First-principles data

optB88-vdW gives In2ScGaAl4O12 (No. 1) (remark: doubtful: it includes the strain energy of another functional's geometry) an energy relative to the composition-weighted average of InGaAl2O6 and InScAl2O6 in their Cm forms of 11.41 meV per atom.